First-principles data

LAK on r2SCAN geometries predicts that an In atom (neighbours O at 2.08, 2.10, 2.13, 2.23 and 2.27 Å; nearest metal Ga at 3.04 Å; 2.17 Å from the defect) at an O vacancy (charge +1; the missing O was bonded to 3 In and 1 Zn; nearest metals Zn at 1.8 Å, In at 2.2 Å, In at 2.4 Å, In at 2.5 Å and Zn at 3.0 Å) in amorphous InGaZnO4 (remark: not checked against measurements; a learned potential made the glass; the isotropic part lacks core polarization; this form is never the stable one in HSE06) has an isotropic hyperfine interaction with the indium-115 nucleus of 574 MHz, a ¹¹⁵In A-tensor principal value (smallest by absolute value) of 526 MHz, an intermediate-magnitude principal value of the ¹¹⁵In hyperfine tensor of 532 MHz and a largest-magnitude principal value of the ¹¹⁵In hyperfine tensor of 662 MHz.